Computed values

bare Si0.5Ge0.5(100), with buckled dimers (p(2×2)), surface Si atom (bonded to 3 Ge, and to C of the adsorbate; 0.4 Å below the adsorbate-free surface's top heavy atom) beside reacted AlMe2(OiPr) (split into C4H10AlO (on Ge and Si) and CH3 (on Si)), coverage 0.82 per nm²; r2SCAN+rVV10 (remark: one random arrangement of the alloy; other products may be lower); shortest Si–Ge bond length: 2.39 Å; longest Si–Ge bond: 2.45 Å; distance from surface Si to the bonded C atom of the adsorbate: 1.89 Å